{"formula": "In-Ga-O in the amorphous phase (In:Ga at. ratio 3:1)", "case": "O atom (bonded to 1 In and 2 Ga; 3.45 Å from the defect) at an O vacancy (charge 0; the missing O was bonded to 1 In and 2 Ga; nearest metals Ga at 1.6 Å, Ga at 1.9 Å, In at 2.0 Å, Ga at 3.2 Å and In at 3.2 Å)", "xc": "HSE06 on r²SCAN geometries", "remark": "such values missed their lab check; a learned potential made the glass", "quadrupole coupling C_Q of ¹⁷O [MHz]": 6.26}
{"formula": "amorphous InGaZnO₄ quenched at 270 K/ps", "case": "Zn atom (bonded to 4 O; 3.37 Å from the defect) at interstitial H (charge +1; as a hydroxyl; nearest metals Zn at 2.4 Å, Zn at 2.6 Å, In at 2.7 Å, Ga at 3.0 Å and In at 3.0 Å)", "xc": "LAK on r²SCAN geometries", "remark": "such values missed their lab check; a learned potential made the glass; includes a lasting rearrangement of the glass", "quadrupole coupling C_Q of ⁶⁷Zn [MHz]": 25.7}
{"formula": "CH₂CCCHCH₂CHC on Ir(111)", "xc": "RPBE//rev-vdW-DF2", "remark": "the same calculation in rev-vdW-DF2 missed its lab check", "formation energy (against CH4(g) and H2(g)) [eV]": 8.62}
{"formula": "the gas-phase reaction CH2CHCHCHCCH → CHCCHCHCCH + H2", "xc": "optB88-vdW//PBE0-D3(BJ)", "remark": "not checked against measurements", "reaction enthalpy at 298 K [kJ/mol]": 175.1}
{"formula": "diffusion of the Al vacancy along the coincidence interface of Al-terminated θ-CuAl2(001) with Ti(0001)", "case": "matched at 3:15 surface cells, rotated by 15°, Ti strained by 0.1% and -3.6%", "xc": "r2SCAN", "remark": "this method missed its lab check; an idealized interface; metastable, as the host can rebuild around the defect; the host has moments that may be an artifact; not relaxed in its magnetic state; the interface was relaxed in a higher electronic state", "segregation energy from the same defect in bulk CuAl2 (negative if bound) [eV]": -0.57}
{"formula": "In-substituted SiGe (F-43m, 0.926% In occupancy on the Si site, 2.2×10²⁰ cm⁻³)", "case": "ordered alloy, periodic array of neutral dopants, at the undoped r2SCAN lattice, no spin-orbit coupling", "xc": "r2SCAN", "remark": "not checked against measurements", "theoretical band gap of the undoped host [eV]": 0.774}
{"formula": "alpha-quartz GeO2", "sg": "P3121", "case": "Al on Ge's site, in its lowest form at each charge", "xc": "HSEsol", "remark": "the supercell may bias an open shell's anisotropy; not checked against measurements", "lowest principal value of the elastic dipole (positive if it expands the crystal) (charge +1, Fermi level at the valence band top) [eV]": -0.3, "middle principal value of the elastic dipole (positive if it expands the crystal) (charge +1, Fermi level at the valence band top) [eV]": 0.2, "highest principal value of the elastic dipole (positive if it expands the crystal) (charge +1, Fermi level at the valence band top) [eV]": 2.5}
{"formula": "gas-phase dissociative ionization e⁻ + ZrCpCl2 → ZrCl2⁺ + Cp + 2 e⁻", "xc": "r²SCAN-D4//ωB97X-D3(BJ)", "remark": "not checked against measurements", "thermochemical threshold energy at 0 K [eV]": 11.78}